DFT results

AlCuMg2Te4 (I-42m, no. 121) | r2SCAN+rVV10 | compression modulus: 47 GPa
HgLi2MgP2 (I-42d, no. 122) | r2SCAN | net spin moment: 0.00 μ_B/atom
Ag2NaTl (Pmma, no. 51) | r2SCAN | net spin moment: 0.00 μ_B/atom
Ge6HgSb2Si (I-4m2, no. 119) | HSE06 | calculated energy band gap: 0.00 eV
β-Bi2Pd, spin-orbit: if heavy | the Boltzmann equation for a metal (r2SCAN, scaled by Ziman's formula, with PBEsol's spin-orbit correction) | r2SCAN Ziman electron-phonon resistivity at 77 K, SOC-corrected where applicable: 23.51 μΩ·cm
Pb6ZrTe8 (Fm-3m) | derived from perturbation theory for the dielectric response (r2SCAN) | highest principal index of refraction: 4.27 | average Born effective charge of Pb: 5.33 e
CoPaSn (F-43m, no. 216) | r2SCAN | rigidity modulus: 57 GPa | elastic modulus (E): 150 GPa
Bi4Cl2O4Se (I4/mmm, no. 139) | HSE06 | atomic volume: 19.3 A^3/atom